Calculated properties

formula, system, theory, remark, result
rock salt GaN, fully relaxed cell, r2SCAN+rVV10, -, unit-cell parameter a 4.209 Å
perovskite GdScO3, "(001) film at -3% biaxial strain, space group P21/m, pseudocubic axes a ≤ b", r2SCAN+rVV10, not checked against measurements, "cell parameter a 3.831 Å; b-axis length 3.831 Å; lattice parameter c 4.065 Å; formula unit volume Vfu 59.58 Å³; average cation–anion–cation bond angle between linked octahedra 141.0 degrees; largest deviation of α, β or γ from 90° 2.9 degrees"
"Si-substituted GaN in the zinc blende structure, 18.8% of cation sites, charge-balanced by empty cation sites (6.25% of cation sites)", "zero pressure, one Ga36Si9N48 SQS", r²SCAN, not checked against measurements, unit-cell parameter a 4.429 Å
wurtzite-type GaN with zinc substituted on 8.33% and silicon on 8.33% of the cation sites, "(0001) thin film under 0% biaxial strain, one quasirandom Ga40Zn4Si4N48 supercell", LDA, not checked against measurements, unit-cell parameter a 3.138 Å; lattice constant c 5.123 Å
anatase phase of TiO2, "epitaxial (100) film at 0% misfit strain, I41/amd symmetry, axes referred to the undistorted anatase cell", GGA-PBEsol, not checked against measurements, cell parameter a 3.770 Å; b-axis length 3.770 Å; lattice parameter c 9.553 Å; formula unit volume Vfu 33.94 Å³
rutile-phase TiO2 containing 2 Ga in place of Ti and 1 vacant O site per 8 formula units, "most energetically favorable configuration examined, (110) film with 0% biaxial misfit strain, symmetry Cm, ideal rutile parent-cell axes a ≤ b", LDA, not checked against measurements; for one orientation of the dopants, "cell parameter a 4.550 Å; b-axis length 4.550 Å; lattice parameter c 2.946 Å; formula unit volume Vfu 30.48 Å³; largest deviation of α, β or γ from 90° 1.8 degrees"
anatase TiO2 with 1 Al for Ti and 1 interstitial Li in 8 formula units, "lowest arrangement found, stress-free, space group P222, the ideal anatase cell's axes a ≤ b", r2SCAN+rVV10, not checked against measurements, "cell parameter a 3.788 Å; b-axis length 3.788 Å; lattice parameter c 9.388 Å; formula unit volume Vfu 33.67 Å³; largest deviation of α, β or γ from 90° 0.2 degrees"
zinc blende GaN co-doped with 12.5% Ca and 12.5% Ti on the cation sites, "zero pressure, one Ga36Ca6Ti6N48 SQS", GGA-PBEsol, not checked against measurements, unit-cell parameter a 4.595 Å